Within rMS-RPBEl, Cs4HF2Br (Pmmm) (remark: doubtful: it includes the strain energy of another functional's geometry) is found to have an enthalpy of mixing ΔH_mix from the Pmmm end members Cs₄H₃Br and Cs₄F₃Br of 15.64 meV atom⁻¹.